First-principles data

| formula | system | method | d<sub>TS</sub>(P–Ge) of the bond formed in the reaction [Å] | d<sub>TS</sub>(C–Ge) of the bond formed in the reaction [Å] | P–C separation at the saddle point for the bond that breaks [Å] | lower limit on the imaginary-mode wavenumber at the TS [cm⁻¹] |
|---|---|---|---|---|---|---|
| Ge(100)-(2×1):H with one H per dimer atom | reaction PH2(tBu) → PH2* + tBu* (PH2(tBu) = (tert-butyl)phosphine), supercell area of 1.28 nm² | r2SCAN+rVV10 | 2.38 | 2.84 | 2.83 | 172 |